First-principles data

## ordered ZnS0.5Se0.5 (space group Pmn21)
LDA results
formation energy: -0.78 eV/atom